Computed values

Within r2SCAN, hexagonal NaHg2 (P6/mmm) is found to have a K0 of 29 GPa.
Within r2SCAN+U, orthorhombic CrTiO4 (Pmn21) is found to have a K0 of 231 GPa.
Within r2SCAN, elpasolite Rb2NaInF6 is found to have a K0 of 45 GPa.
orthorhombic CaV2O5 (Pmmn) was studied in r2SCAN, where its K0 equals 80 GPa.
Within r2SCAN, orthorhombic CdSbS2Cl (Pnma) is found to have a K0 of 36 GPa.
tetragonal Mn2Cu4InSn (P4/mmm) was studied in r2SCAN, where its K0 equals 113 GPa.
Within PBE, FeBe2 (P-62m) is found to have a K0 of 177 GPa.
hexagonal EuAuSi (P-6m2) was studied in r2SCAN, where its K0 equals 73 GPa.
orthorhombic Au2HfCl4F2 (Fmmm) was studied in r2SCAN+rVV10, where its K0 equals 26 GPa.
Within PBE, tetragonal Cr2RuO6 (P42/mnm) is found to have a K0 of 223 GPa.
hexagonal Re3Os4Pd (P-6m2) (treated as non-magnetic) was studied in r2SCAN, where its K0 equals 386 GPa.
tetragonal Sc2MgNi2 (P4/mbm) (treated as non-magnetic) was studied in r2SCAN, where its K0 equals 90 GPa.